First-principles data

Zr2VCo3 [P63/mmc] / r2SCAN / ρ_calc: 8.00 g/cm3
Al8 La3 Mg1 [R3m, #160] / r2SCAN / ρ_calc: 4.21 g/cm3
Ba2SrAg [P212121] / r2SCAN / ρ_calc: 4.05 g/cm3
In2 La5 Ru3 [I2_13, #199] / r2SCAN / ρ_calc: 7.84 g/cm3
As3 Ca3 Sr2 [P6_3/mcm, #193] / r2SCAN+rVV10 / ρ_calc: 3.77 g/cm3
Ge2 Pd1 Rh1 Sr1 [I-4m2, #119] / r2SCAN (remark: elastically unstable) / ρ_calc: 7.56 g/cm3
F6 Fe1 Ga1 In1 [C2, #5] / r2SCAN+U / ρ_calc: 4.02 g/cm3
B2 K3 Nb3 O12 [P-62m, #189] / r2SCAN / ρ_calc: 3.85 g/cm3
KPb2P5O15 [Pc] / r2SCAN / ρ_calc: 4.37 g/cm3
Fe4 P4 Ta5 [I4/m, #87] / r2SCAN / ρ_calc: 11.9 g/cm3
F6 Fe1 Sc1 [Fm-3m, #225] / r2SCAN+U / ρ_calc: 2.90 g/cm3
Al4 Fe5 Si1 [P4/mmm, #123] / r2SCAN / ρ_calc: 5.77 g/cm3
delta-Mg(BH4)2 / r2SCAN / ρ_calc: 0.95 g/cm3 [experiment: density 0.987 g/cm³ (δ)]
Ag1 F5 Ir1 [C2/c, #15] / r2SCAN / ρ_calc: 6.35 g/cm3
elpasolite Cs2NaYbCl6 / r2SCAN+rVV10 / ρ_calc: 3.79 g/cm3
CsBC2F8 [P21/m] / r2SCAN / ρ_calc: 2.95 g/cm3
rhombohedral double perovskite Sr2CrOsO6 / r2SCAN+U / ρ_calc: 7.16 g/cm3
Li1 Pb1 Pd2 [Fm-3m, #225] / r2SCAN / ρ_calc: 10.7 g/cm3
Ni3Pt4Si [I4/mmm] / r2SCAN / ρ_calc: 15.5 g/cm3
Ba2Pt4AuGe3 [P-4m2] / r2SCAN / ρ_calc: 11.4 g/cm3
Ba2AgAl4Ge3 [P-4m2] / r2SCAN / ρ_calc: 5.13 g/cm3
Ba2 In3 Mg1 Pd4 [P-4m2, #115] / r2SCAN / ρ_calc: 7.23 g/cm3
Al3 N4 Ti1 [Pm-3m, #221] / r2SCAN / ρ_calc: 4.42 g/cm3
Ge2 Mg1 O5 [C2/c, #15] / r2SCAN / ρ_calc: 4.90 g/cm3